At the DFT-PBEsol level, a (010) slab of monoclinic GaCuSSe (space group Cc, no. 9) (7.7 Å thick film) shows an ionization potential of 5.27 eV.
At the PET-OMat-S (machine-learned potential) level, orthorhombic NbTiSi$_{2}$ (space group Immm, no. 71) shows a volume of 15.4 Å³/atom.
At the MACE-MPA-0 (machine-learned potential) level, Nb2As3P (space group C2/m) shows a volume of 17.6 Å³/atom.
At the DFT-PBEsol level, a (110) slab of tetragonal NbAs (space group I4$_{1}$md, no. 109) (6.1 Å thick film) shows a mean distance to the nearest neighbour of 2.543 Å, a distance between the film's outermost nuclei of 5.002 Å and a shortest distance between two atoms of 2.441 Å.